Simulation summary

* silica (SiO<sub>2</sub>) [P6<sub>2</sub>22]: LDA formation energy per atom -3.14 eV/atom [measured: SiO2 (alpha, P3121): formation enthalpy -910.94 kJ/mol (298 K)]
* ordered Ba<sub>0.5</sub>Sr<sub>0.5</sub>TiO<sub>3</sub> [P4/mmm], +1.5% (001) biaxial strain: PBEsol out-of-plane strain ε<sub>⊥</sub> for the (001) orientation -0.916 %
* nickel (Ni): PBEsol average nearest-neighbor distance ⟨d<sub>NN</sub>⟩ 2.448 angstrom, unit cell dimension a 3.462 angstrom, average nearest-neighbor distance at the 12-coordinate Ni site 2.448 angstrom [measured: a = 3.52 Å (fcc, 298 K)]
* YP<sub>2</sub> [P6/mmm]: r2SCAN mean atomic volume 18.7 Å³ per atom